Calculated properties

* fluorinated m-HfO₂(1̄11) (18.3 F/nm²), recoil ejection of HfF from the surface, 22.25 eV recoil along the outward surface normal applied to HfF as a unit, bridging ligands included, 4 Hf-O, 3 Hf-F and 1 F-Hf surface bonds, Hf 2.72 Å beneath the topmost atom, 1.31 nm² supercell, T = 0 K, single MD trajectory: r2SCAN molecular dynamics (remark: may be off, as the trajectory didn't conserve energy well) polar emission angle of HfF₂O on clearing the surface 24 °, in-plane centre-of-mass kinetic energy of the HfF₂O group as it comes free 0.35 eV, rotational and vibrational kinetic energy of HfF₂O on leaving the surface 1.09 eV, substrate kinetic energy as HfF₂O escapes from the surface 5.33 eV, maximum atomic displacement in the slab as the HfF₂O clears the surface 4.08 Å